According to dielectric-dependent range-separated hybrid r2SCAN, WSe2 (2H, freestanding monolayer, 2% biaxial compression) with P in place of one Se atom has a thermodynamically stable charge state with the Fermi level at mid-gap of -1 e, a most positive thermodynamically stable charge of 0.00 e and a lowest stable charge state of -1 e.